TiP4 (C2/c, monoclinic)
functional: DFT (r2SCAN)
mean Bader charge on titanium atoms: 1.46 e
mean Bader charge on phosphorus atoms: -0.36 e

Sr4SbAsN (Cmcm, orthorhombic)
functional: r²SCAN+rVV10
magnetic moment per atom: 0.06 μB/atom

Ti5PdPt4 (P4/mmm, tetragonal)
functional: DFT (r2SCAN)
largest magnetic moment from the spin density integrated over an atomic sphere: 0.63 μB

NaPaNpSe4 (Imma)
functional: r²SCAN+rVV10
mean Bader basin volume V_Bader of Na: 10.9 Å^3
mean Bader basin volume V_Bader of Pa: 21.8 Å^3
mean Bader basin volume V_Bader of Np: 22.3 Å^3
mean Bader basin volume V_Bader of Se: 41.1 Å^3